First-principles data

Q: What does DFT-HSE06 give for V_O near the SiO$_2$/polar-face 4H-SiC interface (model 3) (2.7 Å into a-SiO$_2$ from interface 1, SiO$_2$/4H-SiC(0001) (Si face), 2 Si neighbors) (remark: one site in one model; a metastable level; this method missed its lab check)?
A: The transition level above valence band of amorphous SiO2 (+1/0) is 2.67 eV and the transition level below conduction band of amorphous SiO2 (+1/0) is 4.80 eV.